{"compound": "SiH3Cl* → SiH3* + Cl* step on a NiSi(111) slab with Ni/Si termination and 1.9 Me-amd per nm² already adsorbed", "system": "1.54 nm² cell, Me-amd: N,N'-dimethylacetamidinate", "method": "RPBE//rev-vdW-DF2", "remark": "the saddle has no imaginary mode on a rigid slab; the layer rearranges into a higher form than its reference, and a lower one may exist; the search may have missed a lower arrangement of the layer; a lower path, on which other bonds change too, may exist; the barrier may be too low, as DFT didn't follow the whole path; getting through the layer probably has a higher barrier", "TS energy vs. gas-phase reactant [eV]": 0.56}
{"compound": "transition state for the oxidative addition reaction Mo(CH2CHCHCH2)2 + H2 → MoH2(CH2CHCHCH2)2 in the gas phase", "system": "on the triplet potential energy surface, elementary step 2 of 2", "method": "ωB97X-D3(BJ)", "magnitude of the imaginary vibrational frequency [cm-1]": 721, "total Hirshfeld charge of the reactant 1 fragment [e]": 0.11, "sum of atomic spin populations over the first reactant": 1.96}
{"compound": "pre-reaction complex for the gas-phase abstraction reaction VCl4 + SiCl3 → VCl3 + SiCl4", "system": "2S+1 = 3", "method": "ωB97M-V//ωB97X-D3(BJ)", "remark": "not checked against measurements", "relative enthalpy ΔH at 298 K (isolated reactants taken as zero) [kJ/mol]": -10.2}
{"compound": "diamond cubic Si", "space_group": "Fd-3m", "system": "Ga on Si's site next to interstitial Cr, charge 0, spin 5/2, about C3v symmetry, nucleus: Si with 3 Si at 2.34 to 2.39 Å, 1 Ga at 2.47 Å and 1 Cr at 2.74 Å, 2.74 Å from the atom with the most spin, mean of 3 alike", "method": "DD-PBE0 on HSE06 geometries", "remark": "the isotropic part lacks core polarization", "²⁹Si isotropic hf coupling (Axx + Ayy + Azz)/3 [MHz]": 1.14, "A_dip(²⁹Si) (A∥ = A_iso + 2A_dip) [MHz]": -1.71}
{"compound": "gaseous Mo(CO)5(thf)", "system": "name: pentacarbonyl(tetrahydrofuran)molybdenum", "method": "binary-encounter-Bethe (BEB) theory on G0W0 levels//ωB97X-D3(BJ)", "remark": "not checked against measurements", "total electron impact ionisation cross-section at 50 eV [Å²]": 31.2, "total electron impact ionisation cross-section at 70 eV [Å²]": 33.9, "total electron impact ionisation cross-section at 100 eV [Å²]": 33.8, "total electron impact ionisation cross-section at 200 eV [Å²]": 27.9, "total electron impact ionisation cross-section at 500 eV [Å²]": 16.9, "total electron impact ionisation cross-section at 1000 eV [Å²]": 10.4}
{"compound": "inward diffusion of Cl at the Al-terminated γ-TiAl(110) surface", "system": "indices of the four-atom cell, 1.5 Cl atoms/nm², from its most stable site on the surface to that up to 2.15 Å deep", "method": "rev-vdW-DF2 + harmonic transition-state theory", "remark": "not checked against measurements; the saddle leads to a state with a displaced host atom", "log₁₀(k/s⁻¹) at 200 °C": -29.9, "log₁₀(k/s⁻¹) at 300 °C": -22.7, "log₁₀(k/s⁻¹) at 400 °C": -17.5}
{"compound": "amorphous oxide with a metal composition of In:Ga:Zn = 1:4:1", "system": "In atom (bonded to 6 O; 3.84 Å from the defect) at an O vacancy with one H 2.5 Å away (charge +1; as H on metal; the missing O was bonded to 3 Ga; the metals nearest to the vacant site are Ga at 1.8 Å, Ga at 2.2 Å, Ga at 2.3 Å, Zn at 2.8 Å and Ga at 3.1 Å)", "method": "LAK on r2SCAN geometries", "remark": "such values missed their lab check, which had only other elements; a learned potential made the glass", "¹¹⁵In nuclear quadrupole coupling constant (C_Q) [MHz]": -125}
{"compound": "intact C-O bond near the SiO2/4H-SiC interface on the (1-100) face", "system": "0.4 Å into the amorphous SiO2 from interface 1, total charge 0, reaction: C-O + H2O → C-OH + H-O", "method": "HISS + transition-state theory with a kT/h prefactor", "remark": "one path at one site in one model; may include a change elsewhere in the stack; more than one step, with one saddle converged; the reactants have a lower arrangement; not checked against measurements", "log10(kf/s⁻¹) with zero-point energy correction at 125 °C": -15.2, "log10(kf/s⁻¹) with zero-point energy correction at 400 °C": -3.5}
{"compound": "H2F3⁻-induced splitting of Si(OSiH3)(OH)F-OSiH3 (SiO2 model cluster) at its Si–O bond under aqueous conditions", "system": "3 additional explicit water molecules, 1 M etchant, associative mechanism", "method": "ωB97M-V/C-PCM//B3LYP-D4", "remark": "this method missed its lab check; in ωB97M-V/SMD it lies below a neighboring minimum, so is no barrier from that side", "Gibbs free energy of the second transition state (H transfer) relative to the separated reactants at 25 °C [kJ/mol]": 38.0}
{"compound": "five-coordinate site of α-AlF3(01-12)", "system": "ligand transfer F* + SiHCl(CH3)2 → Cl* + SiHF(CH3)2, which hands Cl to a top Al atom (originally bonded to 5 F), simulation cell with a 1.92 nm² cross-section parallel to the surface", "method": "HSE06-D3(BJ)//r2SCAN+rVV10", "remark": "not checked against measurements; the ligand ends on another atom", "reaction energy from the most strongly bound state found to the separated products [eV]": 1.59}
{"compound": "reaction AlH(acac)* → AlH* + acac* on Al/Cu-terminated θ-CuAl2(101)", "system": "acac: acetylacetonate", "method": "harmonic transition-state theory on RPBE//rev-vdW-DF2", "log10 of the forward rate coefficient in s⁻¹ at 200 °C": 6.1, "log10 of the forward rate coefficient in s⁻¹ at 300 °C": 7.7, "log10 of the forward rate coefficient in s⁻¹ at 400 °C": 8.9, "log10 of the reverse rate constant in s⁻¹ at 300 °C, per site at unit coverages": 6.9}
{"compound": "amorphous In-Zn oxide (In:Zn = 2:1)", "system": "O atom (bonded to 3 In and 1 Zn at 2.08 to 2.24 Å), defect-free, quenched sample 4", "method": "HSE06 on r2SCAN geometries", "remark": "such values missed their lab check; a learned potential made the glass", "¹⁷O quadrupolar coupling constant C_Q [MHz]": -3.47}
{"compound": "solid Er(iPr-guan)3", "system": "molecular crystal in the P-1 structure, primitive cell of 2 formula units", "method": "PBE0-D4//rev-vdW-DF2", "remark": "the same calculation in rev-vdW-DF2 missed its lab check on differences between like compounds; melting and decomposition are ignored; this method overstates metal-organics' vapor pressures, on average over tenfold", "log10 of the vapor pressure in Pa at 25 °C": -1.8, "log10 of the vapor pressure in Pa at 150 °C": 4.1, "log10 of the vapor pressure in Pa at 200 °C": 5.6, "log10 of the vapor pressure in Pa at 250 °C": 6.8, "temperature at which the vapour pressure of the solid reaches 1 Torr [K]": 371}
{"compound": "wurtzite GaN", "space_group": "P63mc", "system": "Bi on Ga's site, charge +2, no free-carrier scattering, 1e20 defects/cm³, 300 K, relaxation-time approximation", "method": "r2SCAN + T-matrix and Boltzmann transport", "remark": "this method missed its lab check on dopants that give free carriers; the defect's scattering is probably a little low", "vibrational frequency below which modes carry 50% of the phonon heat flux [THz]": 2.0, "phonon mean free path Λ corresponding to a normalized cumulative thermal conductivity of 50% [nm]": 360}
{"compound": "H_i near the Al2O3/In0.5Ga0.5As(110) interface", "system": "0.2 Å into the amorphous Al2O3 from interface 2, the lower (110) face of In0.5Ga0.5As against Al2O3, bonded to 1 As at charge +1, bonded to 1 Al + 1 Ga at charge -1, Fermi level at the VBM of In0.5Ga0.5As, against H2 molecules", "method": "HISS", "remark": "one site in one model; includes a wider rearrangement of the stack; not checked against measurements", "defect formation energy E_f for q = -1 [eV]": 0.81}
{"compound": "Ga at the Σ5 symmetric tilt grain boundary with [001] tilt axis and (210) GB plane in bcc Mo", "system": "A = 0.89 nm² per solute", "method": "GGA-PBEsol", "remark": "the same calculation in r2SCAN missed its lab check", "solute binding energy at the most stable site relative to a substitutional site in bulk Mo, negative if bound [eV]": -0.60}